Calculated properties

Formula & System & Method & Remark & Adsorption energy of the intact molecule, negative when bound [eV] \\
\hline
amorphous SiO2 film surface with an areal OH density of 4.1/nm² & MoCl5 adsorbed on a full inhibitor layer of pinacolborane (bound by HBpin + H* → BC6H12O2* + H2; 2.8 per nm²), less one molecule per cell,, 1.45 nm² cell & r2SCAN+rVV10 & not checked against measurements; one patch of a glass that a learned potential made; the slab has a lower form & -0.75 \\
amorphous Al2O3 with 7.2 OH per nm² & HfCl4 adsorbed on a full inhibitor layer of ethanol (bound by EtOH + OH* → C2H5O* + H2O; 5.4 per nm²), 1.11 nm² cell & ωB97M-V//r2SCAN+rVV10 & not checked against measurements; one patch of a glass that a learned potential made; the slab has a lower form & -1.18 \\
clean molybdenum (110) surface & bis(ethylbenzene)molybdenum adsorbed on a full inhibitor layer of aniline (bound by aniline → C6H6N* + ½ H2; 2.6 per nm²), 1.54 nm² cell & rev-vdW-DF2//r2SCAN+rVV10 & not checked against measurements; a structure isn't fully relaxed & -0.80 \\
bare Cu(111) & (cyclopentadienyl)trimethoxohafnium adsorbed, 0.88 nm² cell & optB88-vdW//r2SCAN+rVV10 & not checked against measurements & -1.05 \\
wurtzite-structure (B4) CoO(0001) with 5.7 bridging OH per nm², standing in for the native oxide of cobalt & tetraisopropoxohafnium adsorbed, 1.40 nm² cell & rev-vdW-DF2//r2SCAN+rVV10 & not checked against measurements; includes a rearrangement of the surface; this method nearly closes the oxide's gap & -2.41 \\
amorphous HfO2 film surface with an areal OH density of 6.7/nm² & HfI4 adsorbed on a full inhibitor layer of butanethiol (bound by BuSH + OH* → C4H9S* + H2O; 3.3 per nm²), 1.19 nm² cell & optB88-vdW//r2SCAN+rVV10 & not checked against measurements; includes a rearrangement of the surface; one patch of a glass that a learned potential made & -1.25 \\
bare TiN(100) & tricarbonyl(trimethylenemethane)ruthenium adsorbed on a full inhibitor layer of benzotriazole (bound by benzotriazole → C6H4N3* + ½ H2; 5.0 per nm²), 1.78 nm² cell & r2SCAN+rVV10 & not checked against measurements & -0.40 \\
clean ruthenium (0001) surface & (1,3-cyclohexadiene)(p-cymene)ruthenium adsorbed on a full inhibitor layer of acetylacetone (enol) (bound by Hacac → C5H7O2* + ½ H2; 2.5 per nm²), 1.57 nm² cell & r2SCAN+rVV10 & not checked against measurements & -1.05 \\
amorphous InGaZnO4 with 6.9 OH per nm² & Mo(CO)6 adsorbed, 1.16 nm² cell & HSE06-D3(BJ)//r2SCAN+rVV10 & not checked against measurements; one patch of a glass that a learned potential made; the slab has a lower form & -0.84 \\
amorphous MoO3 with 4.1 OH per nm² (a model of molybdenum's native oxide) & MoCl5 adsorbed, 1.46 nm² cell & optB88-vdW//r2SCAN+rVV10 & not checked against measurements; one patch of a glass that a learned potential made & -1.20 \\
clean tungsten (110) surface & bis(cyclopentadienyl)dimethylhafnium adsorbed on a full inhibitor layer of 3-hexyne (bound by hexyne → C6H9* + ½ H2; 3.4 per nm²), 1.48 nm² cell & r2SCAN+rVV10 & not checked against measurements & -0.63 \\
AlN(0001) surface terminated by NH2 on three quarters of the top Al and by NH3 on the remaining quarter & bis(cyclopentadienyl)dimethylhafnium adsorbed, 1.00 nm² cell & ωB97M-V//r2SCAN+rVV10 & not checked against measurements; the polar slab has an unscreened field & -0.80 \\
a-WO3 surface (4.1 OH nm⁻²) representing the native oxide of tungsten & tricarbonyl(2,3-dimethylbutadiene)ruthenium adsorbed, 1.46 nm² cell & r2SCAN+rVV10 & not checked against measurements; one patch of a glass that a learned potential made & -0.84 \\
Cu2O(100) with 5.6 bridging OH/nm² (model of native copper oxide) & tetraisopropoxohafnium adsorbed, 1.43 nm² cell & optB88-vdW//r2SCAN+rVV10 & not checked against measurements; crowded by its periodic images; includes a rearrangement of the surface & -1.81 \\
amorphous TiO2 film surface with an areal OH density of 4.1/nm² & tricarbonyl(trimethylenemethane)ruthenium adsorbed, 1.46 nm² cell & optB88-vdW//r2SCAN+rVV10 & not checked against measurements; one patch of a glass that a learned potential made & -0.98 \\
amorphous Ta2O5 film surface with an areal OH density of 4.7/nm² & trichloro(cyclopentadienyl)hafnium adsorbed, 1.27 nm² cell & ωB97M-V//r2SCAN+rVV10 & not checked against measurements; includes a surface proton's move; one patch of a glass that a learned potential made; the slab has a lower form & -2.07 \\
Si(110), with one H on each top Si atom & GeH4 adsorbed, 1.25 nm² cell & ωB97M-V//r2SCAN+rVV10 & not checked against measurements & -0.20 \\
NH2/NH-terminated amorphous Si3N4 (4.3 NH2/nm², 4.3 NH/nm²) & (1-ethyl-1,4-cyclohexadiene)(ethylbenzene)ruthenium adsorbed on a full inhibitor layer of acetic acid (bound by AcOH + NH2* → C2H3O2* + NH3; 4.3 per nm²), 1.16 nm² cell & HSE06-D3(BJ)//r2SCAN+rVV10 & not checked against measurements; crowded by its periodic images; one patch of a glass that a learned potential made; the slab has a lower form & -0.96 \\